Computed values

With PBEsol on HSE06 geometries, we obtain for Ge on Si's site next to Zn on Si's site in diamond cubic Si [Fd-3m] (charge -1, spin 1/2, about Cs symmetry, nucleus: Si with 3 Si at 2.33 to 2.36 Å and 1 Zn at 2.35 Å, 3.88 Å from the atom with the most spin, mean of 2 alike) (remark: sensitive to the k-mesh; the isotropic part lacks core polarization) a ²⁹Si Fermi contact term of -8.18 MHz and a ²⁹Si dipolar hyperfine coupling T (A∥ = a_iso + 2T) of -3.70 MHz.